2H-WSe2 (P63/mmc) with V on 12.5% of the W sites (2.0×10²¹ cm⁻³), bulk layered crystal, periodic array of neutral dopants, at the undoped r2SCAN+rVV10 lattice, no spin-orbit coupling; r²SCAN on r²SCAN+rVV10 geometries (remark: the same calculation in HSE06 missed its lab check); calculated change in the band gap (undoped host with as many holes in jellium): 0.015 eV
wurtzite CdSe (P6₃mc) with an I-for-Se substitution of 6.25%, 1.1×10²¹ per cm³, ordered doping with neutral centers, lattice parameters constrained to undoped r2SCAN+rVV10 values, excluding spin-orbit coupling; LAK on r²SCAN geometries (remark: the same calculation in HSE06 missed its lab check); calculated change in the band gap (undoped host with as many electrons in jellium): -0.008 eV; rise of the absorption edge (undoped host with as many electrons in jellium): 1.495 eV; optical effective mass (undoped host with as many electrons in jellium): 0.472 m_e; unscreened plasma energy (undoped host with as many electrons in jellium): 1.79 eV